First-principles data

compound  space group  system  functional  remark  result
ordered In0.5Al0.5BP2  Amm2  -  r2SCAN  -  theoretical density 3.537 g/cc; mean nearest-neighbor separation 2.145 Å; a 3.539 Å; unit-cell parameter b 7.085 Å; c lattice constant 21.52 Å; mean nearest-neighbour (NN) distance of boron for a coordination number of 4 2.072 Å
MnCo  P-6m2  (11-20) surface, 8.5 Å film  PBEsol  doubtful  mean nearest-neighbor separation 2.333 Å; height difference between the highest and lowest nuclei in the film 7.120 Å; smallest interatomic separation 2.276 Å
Ga2TaScAs2  F222  (110) slab, 6.6 Å film  PBEsol  -  surface energy σ 1.30 J m⁻²
Ta3Ga2  P4/mbm  (100) slab, 10.2 Å film  PET-OMAD-S (machine-learned potential)  -  surface energy σ 2.78 J m⁻²
Re2C  P63/mmc  neutral vacant C site, 24-atom cell, C-rich  PBEsol  -  defect formation enthalpy ΔH_f 1.81 eV
WAsBr  -  isolated sheet, under +2% of biaxial strain in its plane  HSE06  doubtful  electron affinity χ 4.78 eV
L10 PdPt  P4/mmm  (101) surface, 6.7 Å film  EAM (force field)  -  surface energy σ 1.90 J m⁻²
Ga2InP3  I-4m2  neutral O in an interstitial position, 30-atom cell, from the pure elements  MACE-MPA-0 (machine-learned potential)  -  defect formation enthalpy ΔH_f -1.55 eV